Computed values

At the hybrid DFT (HSE06) level, a Nb_W-P_Se pair in 2H-Se₂W (2H polytype, at the measured lattice, charge 0, Cs symmetry) shows an interatomic distance d_P–W from the defect P, averaged over 2 adjacent W atoms of 2.362 Å.